{"compound": "quaternary Heusler MnFeCoGa", "space_group": "#216", "method": "r2SCAN", "atomic volume [Å³/atom]": 12.1}
{"compound": "anti-Ruddlesden-Popper Ca4Sb2O", "method": "r2SCAN", "bulk elastic modulus [GPa]": 54}
{"compound": "TmCu3Ni4O12", "space_group": "#204", "method": "PBEsol+DMFT at 600 K, paramagnetic", "remark": "4f moments left out; 4f levels left out", "m*/m_band (DMFT)": 1.90, "DMFT Sommerfeld coefficient Cel/T per formula unit [mJ/(mol K²)]": 46.6, "largest instantaneous local magnetic moment along one axis from DMFT [μB]": 1.33, "largest long-lived local moment along one axis in paramagnetic DMFT [μB]": 0.47, "charge gap of the paramagnetic DMFT solution [eV]": 0.0}
{"compound": "Fe3Co4Ga", "space_group": "#123", "method": "r2SCAN", "modulus of rigidity [GPa]": 115, "E [GPa]": 290}